Computed values

CaPtN (space group P4/mmm, no. 123) / r²SCAN+rVV10 / D$_{calc}$: 8.46 g/cm3 / energy above the convex hull of competing phases: 15 meV/atom / energy of cohesion: 5.22 eV per atom / D(E$_{F}$): 0.32 per eV per atom
PtWO4 (space group Cmmm) / r²SCAN+rVV10 / D$_{calc}$: 8.94 g/cm3 / energy above the convex hull of competing phases: 273 meV/atom / energy of cohesion: 5.77 eV per atom
Na$_{2}$GeSeCl$_{2}$ (space group Pmn2$_{1}$, no. 31) / r²SCAN+rVV10 / D$_{calc}$: 3.28 g/cm3 / energy of cohesion: 3.41 eV per atom
BiNb$_{2}$Se$_{4}$ (space group R$\bar{3}$m, no. 166) / DFT (r2SCAN) / D$_{calc}$: 7.14 g/cm3 / energy above the convex hull of competing phases: 9 meV/atom / energy of cohesion: 4.46 eV per atom / D(E$_{F}$): 0.52 per eV per atom
Th$_{2}$Tc$_{3}$Ga (space group R$\bar{3}$m, no. 166) / DFT (PBEsol) / D$_{calc}$: 12.23 g/cm3 / D(E$_{F}$): 0.79 per eV per atom
SrLaTi2O6 (space group I-42m) / DFT (r2SCAN) / D$_{calc}$: 5.77 g/cm3 / energy above the convex hull of competing phases: -12 meV/atom / energy of cohesion: 6.73 eV per atom / D(E$_{F}$): 0.29 per eV per atom
SnI$_{4}$ (tin(IV) iodide) (space group P$\bar{4}$3m, no. 215) / rev-vdW-DF2 / D$_{calc}$: 4.64 g/cm3 / energy above the convex hull of competing phases: 34 meV/atom [experiment: SnI4 (Pa-3): density = 4.47 g/cm³ (273 K)]
LuNi$_{2}$B (space group P6$_{2}$22, no. 180) / DFT (r2SCAN) / D$_{calc}$: 9.84 g/cm3 / energy above the convex hull of competing phases: 18 meV/atom / energy of cohesion: 5.51 eV per atom / D(E$_{F}$): 0.25 per eV per atom